At the DFT-HSE06 level, a Lu substitutional on Sc in Sc₂HfIn (P4/mmm, tetragonal) (1-in-16 replacement) shows a density of states N(E) averaged over approximately E_F ± 0.4 eV of 0.743 states/eV per atom.